{"formula": "C2 Hf1 Ti1", "sg": "Pmmn", "xc": "SevenNet-l3i5 (machine-learned potential)", "volume [Å³ per atom]": 11.4}